DFT results

YPt2Al (10-10) surface [P63/mmc, hexagonal], 11.2 Å slab by r2SCAN => work function 3.67 eV
TaMo7 (10-10) surface [R-3m, rhombohedral], 3.9 Å slab by r2SCAN => work function 4.09 eV